Calculated properties

| crystal | symmetry | method | remark | density [g/cm³] |
|---|---|---|---|---|
| La2Ni4AuSb3 | P-4m2 | DFT (r2SCAN) | - | 9.03 |
| monoclinic As4Se2S3 | C2/c, no. 15 | r2SCAN+rVV10 | elastically unstable | 3.99 |